Task: estimate the DFT-r2SCAN result for NiIrSn4 (space group P4/mmm).
Answer: electronic density of states N(EF) with SO coupling 0.30 per eV per atom

Q: What does DFT-r2SCAN give for NiSnOS (space group P-1)?
A: The 11 component of the elastic stiffness tensor in Voigt notation is 94.3 GPa, the 12 component of the elastic stiffness tensor in Voigt notation is 35.7 GPa, the 13 component of the elastic stiffness tensor in Voigt notation is 17.2 GPa, the 22 component of the elastic stiffness tensor in Voigt notation is 99.8 GPa, the 23 component of the elastic stiffness tensor in Voigt notation is 31.8 GPa and the 33 component of the elastic stiffness tensor in Voigt notation is 35.7 GPa.

Task: estimate the DFT-r2SCAN result for PtCu2Au6 (space group C2/m).
Answer: ⟨q_Bader⟩(Pt) -0.13 e, ⟨q_Bader⟩(Cu) 0.39 e and ⟨q_Bader⟩(Au) -0.11 e

Task: estimate the DFT-r2SCAN result for orthorhombic La3Ir2Cu3 intermetallic (space group Cmcm, orthorhombic).
Answer: number of 5d electrons per lanthanum atom in filled states 2.2, DOS-weighted average of E − EF over occupied La 5d states -2.55 eV, number of 4f electrons per lanthanum atom in filled states 0.2, DOS-weighted average of E − EF over occupied La 4f states -2.03 eV, number of 5d electrons per iridium atom in filled states 8.2 and DOS-weighted average of E − EF over occupied Ir 5d states -2.39 eV

Task: estimate the r2SCAN+rVV10 result for C12H9N2O5PV (space group P21/m).
Answer: net magnetization 0.00 μB per atom

Task: estimate the DFT-r2SCAN result for orthorhombic ScNi6In6 intermetallic (space group Immm, orthorhombic).
Answer: ⟨q_Bader⟩(Sc) 1.50 e, ⟨q_Bader⟩(Ni) -0.38 e and ⟨q_Bader⟩(In) 0.13 e

Task: estimate the DFT-r2SCAN result for rhombohedral Ba2Mg(BO3)2 (space group R-3m, rhombohedral).
Answer: K/G 3.66, longitudinal speed of sound 5.15 km s⁻¹, speed of sound (transverse waves) 2.31 km s⁻¹, Debye velocity 2.60 km s⁻¹, Debye temperature TD 334 K and amorphous limit of the lattice thermal conductivity 1.0 W/m·K

Q: What does DFT-r2SCAN give for Ba3Au4Zn2In2 (space group P-3m1)?
A: The mean Bader basin volume V_Bader of Ba is 28.0 Å^3, the mean Bader basin volume V_Bader of Au is 33.7 Å^3, the mean Bader basin volume V_Bader of Zn is 22.3 Å^3 and the mean Bader basin volume V_Bader of In is 25.3 Å^3.

Task: estimate the DFT-r2SCAN result for EuNi2Si2 (space group I4/mmm).
Answer: worst-axis resistivity scaling figure of merit ρ0 × λ 14.5 ×10⁻¹⁶ Ω m²

Task: estimate the r2SCAN+rVV10 result for orthorhombic lanthanum manganese sulfide La3MnS6 (space group Cmc21, orthorhombic).
Answer: partial DOS of La 5d states at EF per eV and La atom 0.039, partial DOS of La 4f states at EF per eV and La atom 0.019, partial DOS of Mn 3d states at EF per eV and Mn atom 0.68 and partial DOS of S 3p states at EF per eV and S atom 0.23

Task: estimate the DFT-r2SCAN result for monoclinic sodium strontium actinium oxide NaSr2AcO4 (space group P2/m, monoclinic).
Answer: effective electron mass m*e (∥ [101]) 0.43 m_0, electron effective mass along the b axis 0.47 m_0 and effective electron mass m*e (∥ [10−1]) 2.3 m_0

Q: What does DFT-r2SCAN give for RbSc2InS4 (space group P-6m2)?
A: The first-neighbor distance r(Sc–S) is 2.61 Å, the first-neighbor distance r(In–S) is 3.16 Å and the first-neighbor distance r(Rb–S) is 3.26 Å.

Task: estimate the DFT-HSE06 result for C8H2O3Cl2 (space group C2/c).
Answer: calculated minimum direct band gap 3.51 eV and calculated Eg (with SOC) 3.51 eV

Task: estimate the DFT-r2SCAN result for orthorhombic ordered Na0.5Li0.5TbSe2 (space group Imma, orthorhombic).
Answer: energy spacing of the two uppermost valence bands 0.00 eV

Q: What does DFT-r2SCAN give for tetragonal ScZr9Al2 intermetallic (space group P4/mmm, tetragonal)?
A: The number of 3d electrons per scandium atom in filled states is 1.7, the DOS-weighted average of E − EF over occupied Sc 3d states is -1.20 eV, the number of 4d electrons per zirconium atom in filled states is 3.1, the DOS-weighted average of E − EF over occupied Zr 4d states is -1.41 eV, the number of 3p electrons per aluminum atom in filled states is 2.4 and the DOS-weighted average of E − EF over occupied Al 3p states is -2.23 eV.

Q: What does DFT-r2SCAN give for rhombohedral strontium thorium zirconium nitride Sr4Th3ZrN8 (space group R-3m, rhombohedral)?
A: The average electron effective mass is 0.45 m_0.

Q: What does r2SCAN+rVV10 give for orthorhombic cesium arsenide Cs2As3 (space group Fmmm, orthorhombic)?
A: The formation energy is -0.59 eV per atom.

Q: What does r2SCAN+U give for tetragonal bismuth uranium oxide BiU3O4 (space group P4/mmm, tetragonal)?
A: The partial DOS of Bi 6s states at EF per eV and Bi atom is 0.008, the partial DOS of Bi 6p states at EF per eV and Bi atom is 0.45, the partial DOS of U 6d states at EF per eV and U atom is 0.091, the partial DOS of U 5f states at EF per eV and U atom is 0.69 and the partial DOS of O 2p states at EF per eV and O atom is 0.032.

Q: What does DFT-r2SCAN give for hexagonal yttrium zinc silicide YZnSi (space group P-6m2, hexagonal)?
A: The bulk modulus is 92 GPa.

Q: What does DFT-r2SCAN give for monoclinic Na2Th(PO4)2 (space group C2/c, monoclinic)?
A: The first-neighbor distance r(P–O) is 1.53 Å, the first-neighbor distance r(Th–O) is 2.33 Å and the first-neighbor distance r(Na–O) is 2.35 Å.

Q: What does r2SCAN+rVV10 give for plumboselite (Pb3O2(SeO3)) (space group Cmc21, orthorhombic)?
A: The 11 component of the elastic stiffness tensor in Voigt notation is 93.9 GPa, the 12 component of the elastic stiffness tensor in Voigt notation is 32.3 GPa, the 13 component of the elastic stiffness tensor in Voigt notation is 21.3 GPa, the 22 component of the elastic stiffness tensor in Voigt notation is 46.5 GPa, the 23 component of the elastic stiffness tensor in Voigt notation is 19.6 GPa and the 33 component of the elastic stiffness tensor in Voigt notation is 86.3 GPa.

Task: estimate the DFT-r2SCAN result for hexagonal Zr3Ti2Ni3 intermetallic (space group P63/mcm, hexagonal).
Answer: partial DOS of Zr 4d states at EF per eV and Zr atom 0.99, partial DOS of Ti 3d states at EF per eV and Ti atom 1.10 and partial DOS of Ni 3d states at EF per eV and Ni atom 0.47

Task: estimate the DFT-HSE06 result for spinel MgIn2S4.
Answer: calculated minimum direct band gap 2.75 eV and calculated Eg (with SOC) 2.73 eV

Q: What does r2SCAN+rVV10 give for orthorhombic barium platinum sulfide BaPtS2 (space group Cmcm, orthorhombic)?
A: The K/G is 2.85, the longitudinal speed of sound is 3.28 km s⁻¹, the speed of sound (transverse waves) is 1.60 km s⁻¹, the Debye velocity is 1.80 km s⁻¹, the Debye temperature TD is 182 K and the amorphous limit of the lattice thermal conductivity is 0.42 W/m·K.

Q: What does DFT-r2SCAN give for trigonal strontium yttrium platinum phosphide SrYPt2P2 (space group P-3m1, trigonal)?
A: The electric field gradient Vzz at P is -4.29 ×10²¹ V/m² and the (Vxx − Vyy)/Vzz at the P site is 0.00.

Q: What does DFT-r2SCAN give for trigonal KLiSeF6 (space group P312, trigonal)?
A: The effective mass of electrons in the (001) plane is 1.7 m_0 and the conduction-band effective mass along c is 2.7 m_0.

Q: What does DFT-r2SCAN give for tetragonal Pd2AuZn9 intermetallic (space group P4/mmm, tetragonal)?
A: The imaginary part of the dielectric constant due to interband transitions at 0.5 eV is 59, the imaginary part of the dielectric constant due to interband transitions at 0.75 eV is 24, the imaginary part of the dielectric constant due to interband transitions at 1 eV is 9.5, the imaginary part of the dielectric constant due to interband transitions at 1.25 eV is 6.0, the imaginary part of the dielectric constant due to interband transitions at 1.5 eV is 11 and the imaginary part of the dielectric constant due to interband transitions at 2 eV is 13.

Q: What does DFT-r2SCAN give for monoclinic lanthanum iridium germanide La4IrGe (space group P21/m, monoclinic)?
A: The electronic density of states N(EF) with SO coupling is 0.85 per eV per atom.

Task: estimate the DFT-r2SCAN result for monoclinic Ag2SeF6 (space group C2/m, monoclinic).
Answer: average electron effective mass 1.30 m_0

Task: estimate the r2SCAN+U result for cubic potassium manganese vanadium fluoride K2MnVF6 (space group Fm-3m, cubic).
Answer: ⟨q_Bader⟩(K) 0.90 e, ⟨q_Bader⟩(Mn) 1.64 e, ⟨q_Bader⟩(V) 1.61 e and ⟨q_Bader⟩(F) -0.84 e

Q: What does r2SCAN+rVV10 shifted to the HSE06 gap give for triclinic C14H13N3O2S (space group P-1, triclinic)?
A: The long-wavelength limit of the optical refractive index n∞ is 1.89, the electronic part of the relative permittivity (εel) is 3.56, the n at 589 nm is 1.98, the long-wavelength birefringence is 0.527, the optical anisotropy Δn (589 nm) is 0.663 and the reciprocal dispersive power is 10.

Task: estimate the r2SCAN+rVV10 shifted to the HSE06 gap result for monoclinic potassium sodium thorium selenide K2Na2ThSe4 (space group C2/m, monoclinic).
Answer: direct absorption edge (α = 1 μm⁻¹) 3.17 eV, calculated optical absorption onset relative to Eg 0.17 eV, direct absorption edge (α = 10 μm⁻¹) 3.70 eV, 589 nm absorption coefficient due to k-conserving transitions 0.00 per μm and η_max of an ideal 0.5 μm thick solar cell (direct transitions only) 2.8 %